[PBEsol] Fe₃Mn₆GeSi₂ (P3̄m1, trigonal), -2.25% biaxial strain in the (0001) plane: density of states within about 0.4 eV of the Fermi energy = 0.954 states/eV per atom, DOS spin polarization near EF = 8.78 %, maximum local spin moment = 1.972 μ_B, ⟨σ∥⟩ (tension positive) = -13.70 GPa
[r2SCAN] B31 NiSi: density of states within about 0.2 eV of the Fermi energy = 0.243 states/eV per atom